First-principles data

Crystal & Case & Method & Result \\
\hline
one Ag atom on free-standing monolayer 1H-MoS2 with two S vacancies, one in each face and as close as they can be, at 6% biaxial tension & at the transition state for passing through & r2SCAN+rVV10 & normal distance to the central plane of the 2D layer 0.00 Å; Bader charge on the Ag atom -0.34 e; r$_{min}$(Ag–Mo) 2.55 Å; E$_{def}$ of the sheet 0.86 eV \\
cyclo[C(CHCH)CHCHCHCHCH](ads) + O(ads) → cyclo[C(CHC)CHCHCHCHCH](ads) + OH(ads) on Mo(111) & - & RPBE//rev-vdW-DF2 & energy barrier measured from the isolated adsorbed reactants 0.47 eV \\